Relaxed structures from a DFT study of one Zn atom on free-standing monolayer 1H-MoS2 with O in place of both S atoms of one column

They can include metastable forms and reference structures, such as a clean host or a free molecule. Learned potentials proposed many of the starting structures, and made any amorphous part.

A slab (Mo27O2S52Zn), relaxed in r2SCAN+rVV10:
82
Lattice="14.2758 8.2421 0 -14.2758 8.2421 0 0 0 17" pbc="T T F"
S -1.569 2.678 5.971
S 1.558 2.678 5.971
S 4.746 2.742 5.968
S -6.356 5.496 5.971
S -3.172 5.472 5.971
S -0.005 5.468 5.971
S 3.162 5.472 5.971
S 6.346 5.496 5.971
S 9.535 5.507 5.971
S -7.958 8.247 5.971
S -4.764 8.241 5.972
S -1.59 8.235 5.971
S 1.58 8.235 5.971
S 4.753 8.241 5.972
S 7.948 8.247 5.971
S -11.179 8.256 5.971
S 11.169 8.255 5.971
S -6.345 10.992 5.971
S -3.162 11.004 5.971
S -0.005 10.997 5.968
S 3.151 11.004 5.971
S 6.335 10.992 5.971
S 9.519 10.984 5.968
S 4.731 13.749 5.971
S -1.543 13.79 5.972
S 1.533 13.789 5.972
O 14.271 8.241 6.354
Mo 1.463 0.847 7.522
Mo -3.164 3.63 7.523
Mo -0.005 3.625 7.527
Mo 3.154 3.63 7.523
Mo 6.339 3.662 7.525
Mo -7.951 6.415 7.525
Mo -4.761 6.402 7.525
Mo -1.588 6.394 7.525
Mo 1.578 6.394 7.525
Mo 4.751 6.402 7.525
Mo 7.941 6.415 7.525
Mo 11.13 6.428 7.528
Mo 12.802 9.089 7.522
Mo -9.556 9.161 7.523
Mo -6.358 9.158 7.525
Mo -3.173 9.163 7.525
Mo -0.005 9.157 7.525
Mo 3.162 9.163 7.525
Mo 6.347 9.158 7.525
Mo 9.546 9.161 7.523
Mo -4.752 11.914 7.525
Mo -1.571 11.931 7.523
Mo 1.56 11.931 7.523
Mo 4.741 11.914 7.525
Mo 7.927 11.904 7.525
Mo 3.135 14.67 7.527
Mo -0.005 14.787 7.522
O 14.27 8.241 8.708
S -1.568 2.676 9.083
S 1.558 2.676 9.083
S 4.746 2.742 9.082
S -6.355 5.496 9.079
S -3.172 5.471 9.078
S -0.005 5.469 9.081
S 3.162 5.471 9.078
S 6.345 5.496 9.079
S 9.533 5.506 9.081
S -7.958 8.247 9.078
S -4.764 8.241 9.077
S -1.591 8.235 9.079
S 1.581 8.235 9.079
S 4.753 8.241 9.077
S 7.948 8.247 9.078
S -11.181 8.256 9.083
S 11.171 8.256 9.083
S -6.345 10.992 9.079
S -3.161 11.004 9.078
S -0.005 10.996 9.082
S 3.151 11.004 9.078
S 6.335 10.992 9.079
S 9.519 10.984 9.082
S 4.733 13.748 9.081
S -1.542 13.791 9.083
S 1.532 13.791 9.083
Zn 14.236 8.23 11.032

A slab (Mo27O2S52Zn), relaxed in r2SCAN+rVV10:
82
Lattice="14.2758 8.2421 0 -14.2758 8.2421 0 0 0 17" pbc="T T F"
S -1.565 2.69 5.972
S 1.562 2.69 5.973
S -4.753 2.755 5.97
S 4.75 2.755 5.97
S -9.541 5.519 5.974
S -6.352 5.509 5.973
S -3.168 5.485 5.973
S -0.001 5.481 5.972
S 3.165 5.485 5.973
S 6.349 5.509 5.973
S 9.538 5.519 5.973
S -1.587 8.248 5.973
S 1.584 8.248 5.973
S -11.175 8.268 5.974
S -7.954 8.26 5.974
S -4.76 8.254 5.975
S 4.757 8.254 5.974
S 7.951 8.26 5.973
S 11.173 8.268 5.973
S -6.341 11.005 5.973
S -3.158 11.017 5.974
S -0.001 11.009 5.97
S 3.155 11.017 5.974
S 6.338 11.005 5.974
S -1.54 13.802 5.974
S 1.537 13.803 5.974
O -0.001 0.011 6.356
Mo -1.47 0.86 7.524
Mo 1.467 0.859 7.524
Mo -3.161 3.643 7.525
Mo -0.001 3.638 7.528
Mo 3.158 3.643 7.525
Mo -6.346 3.674 7.527
Mo 6.343 3.675 7.527
Mo -11.137 6.441 7.53
Mo -7.947 6.428 7.528
Mo -4.757 6.415 7.527
Mo -1.585 6.406 7.527
Mo 1.582 6.407 7.527
Mo 4.754 6.415 7.526
Mo 7.945 6.428 7.527
Mo 11.134 6.441 7.53
Mo -9.553 9.174 7.526
Mo -6.354 9.171 7.527
Mo -3.169 9.175 7.527
Mo -0.002 9.17 7.527
Mo 3.166 9.175 7.527
Mo 6.351 9.171 7.527
Mo 9.55 9.174 7.526
Mo -4.748 11.927 7.527
Mo -1.567 11.944 7.526
Mo 1.564 11.944 7.526
Mo 4.745 11.927 7.528
Mo -0.001 14.8 7.524
O -0.002 0.013 8.71
S -1.564 2.688 9.084
S 1.561 2.688 9.084
S -4.753 2.755 9.084
S 4.75 2.755 9.083
S -9.539 5.518 9.084
S -6.352 5.509 9.081
S -3.168 5.484 9.08
S -0.001 5.482 9.082
S 3.165 5.484 9.08
S 6.349 5.509 9.081
S 9.536 5.519 9.083
S -1.587 8.247 9.081
S 1.584 8.247 9.081
S -11.178 8.269 9.085
S -7.955 8.26 9.08
S -4.76 8.254 9.08
S 4.757 8.254 9.079
S 7.952 8.26 9.08
S 11.175 8.269 9.085
S -6.341 11.005 9.081
S -3.157 11.017 9.081
S -0.001 11.009 9.084
S 3.154 11.017 9.081
S 6.339 11.005 9.081
S -1.538 13.804 9.085
S 1.535 13.804 9.085
Zn 0.009 0.038 11.03
